Task: estimate the HSE06-D3(BJ)//r2SCAN+rVV10 with a ωB97M-V cluster correction result for the reaction GeH2* → Ge* + H2(g) (elimination from an adsorbed fragment; the group's H leaves with one of its own H atoms) bridging the two atoms of one dimer (Ge and Ge) on otherwise H-covered Ge(001)-2×1 (2.56 nm² cell) (remark: not checked against measurements; the surface rearranged as it relaxed).
Answer: activation barrier 1.22 eV and reverse barrier (from the adsorbed products) 0.54 eV

Q: What does HSE06 on r2SCAN geometries give for an O atom (bonded to 4 Zn; 2.88 Å from the defect) at an O vacancy (charge 0; the missing O was bonded to 1 Ga and 3 Zn; nearest metals Zn at 1.4 Å, Zn at 1.8 Å, Zn at 1.8 Å, Ga at 3.2 Å and Zn at 3.2 Å) in amorphous Ga-Zn mixed oxide with a molar Ga-to-Zn ratio of 1:2 (remark: such values missed their lab check; a learned potential made the glass; includes a lasting rearrangement of the glass)?
A: The quadrupole coupling C_Q of ¹⁷O is -2.80 MHz.